When the La3GaO6 (221) surface (space group No. 36) is calculated with r²SCAN, the specific surface energy is 0.97 J/m^2. We ran r²SCAN on the MnFe4Ga (01-1) surface (space group No. 2) and found that its specific surface energy is 1.91 J/m^2. We ran r²SCAN on the TiSn2 (011) surface (space group No. 70) and found that its specific surface energy is 0.83 J/m^2. When the CuHg2GaS4 (110) surface (space group No. 121) is calculated with r²SCAN, the specific surface energy is 0.37 J/m^2. When the Te2SeO7 (010) surface (space group No. 31) is calculated with r²SCAN, the specific surface energy is 0.22 J/m^2. When the hexagonal perovskite Ba3Cr2WO9 (11-20) surface is calculated with r²SCAN, the specific surface energy is 1.18 J/m^2. When the Y2IrO6 (101) surface (space group No. 19) is calculated with r²SCAN, the specific surface energy is 1.14 J/m^2. We ran r²SCAN on the Zr3TiPb2N2 (01-11) surface (space group No. 156) and found that its specific surface energy is 1.28 J/m^2. We ran r2SCAN+rVV10 on the (110) surface of LiZnPO4·H2O (space group Pna21) and found that its specific surface energy is 0.55 J/m^2. We ran r²SCAN on the ZrFe6Sn6 (0001) surface (space group No. 191) and found that its specific surface energy is 0.99 J/m^2. When the TiMoN2 (100) surface (space group No. 123) is calculated with r²SCAN (remark: perhaps lowered by a distortion), the specific surface energy is 1.69 J/m^2. When the Ta3O8 (001) surface (space group No. 51) is calculated with r²SCAN, the specific surface energy is 0.69 J/m^2. When the Zr8Bi (100) surface (space group No. 139) is calculated with r²SCAN, the specific surface energy is 1.55 J/m^2. When the (201) surface of SrMgO2 (space group Pnma) is calculated with r²SCAN, the specific surface energy is 1.18 J/m^2. When the HfTi5N5 (201) surface (space group No. 12) is calculated with r²SCAN, the specific surface energy is 2.09 J/m^2. When the SrAg3Sb2 (01-12) surface (space group No. 164) is calculated with r²SCAN, the specific surface energy is 0.45 J/m^2. We ran r²SCAN on the TiMnFe4 (110) surface (space group No. 216) and found that its specific surface energy is 2.30 J/m^2. When the Ti5Rh (113) surface (space group No. 63) is calculated with r²SCAN, the specific surface energy is 2.02 J/m^2. We ran r²SCAN on the ZrSb12O20 (211) surface (space group No. 197) and found that its specific surface energy is 0.20 J/m^2. We ran r²SCAN on the Ni5O6 (10-1) surface (space group No. 12) and found that its specific surface energy is 0.93 J/m^2. When the CdGa4As4S (11-26) surface (space group No. 160) is calculated with r2SCAN+rVV10 (remark: may be polar), the specific surface energy is 1.03 J/m^2. When a (311) slab of bismuth diselenide (BiSe2) (space group No. 12) is calculated with r2SCAN+rVV10, the specific surface energy is 0.43 J/m^2. We ran r²SCAN on the NbAg2 (10-11) surface (space group No. 191) and found that its specific surface energy is 1.55 J/m^2. We ran r²SCAN on the TiVN (111) surface (space group No. 31) and found that its specific surface energy is 2.61 J/m^2. When the TlFeO3 (121) surface (space group No. 62) is calculated with r2SCAN+U, the specific surface energy is 1.02 J/m^2. We ran r²SCAN on the TiVGeC (0001) surface (space group No. 186) and found that its specific surface energy is 2.39 J/m^2. When the NbNi12Sb3 (001) surface (space group No. 25) (spin-unpolarized) is calculated with r²SCAN, the specific surface energy is 1.38 J/m^2. When the V8Ga (301) surface (space group No. 139) is calculated with r²SCAN, the specific surface energy is 2.40 J/m^2. We ran r²SCAN on the Sr4Hf3O10 (101) surface (space group No. 139) and found that its specific surface energy is 1.15 J/m^2. When the VCoB3 (170) surface (space group No. 63) (spin-unpolarized) is calculated with r²SCAN, the specific surface energy is 2.88 J/m^2. We ran r²SCAN on the Cd2ZnO3 (010) surface (space group No. 44) and found that its specific surface energy is 1.00 J/m^2. When the CoInGe (001) surface (space group No. 62) is calculated with r²SCAN, the specific surface energy is 0.95 J/m^2.